| Formula | Symmetry | Case | measured | Functional | Remark | Result |
|---|---|---|---|---|---|---|
| Cu2Sb-type MnAlGe | P4/nmm | - | saturation moment per atom = 0.567 μB (Cu2Sb type) | r2SCAN meta-GGA | - | magnetic moment 0.78 μB per atom |
| Pd3Au5 | Cmmm | - | - | r2SCAN meta-GGA | - | V/N 16.5 Å3/atom |
| AuMnO3 | P2_1/m | neutral vacant O site (next to 1 Au and 2 Mn), 30-atom supercell, elemental reference states | - | HSE06 hybrid DFT | not the ground state; doubtful: it includes the strain energy of another functional's geometry | E_f 2.63 eV |
| 3R-CuYO2 | - | substitutional Si on the O site, with 3.12% silicon | - | DFT (PBEsol) | - | net spin magnetization integrated over the cell 2 μ_B; largest local spin magnetic moment μ_spin 0.318 μ_B |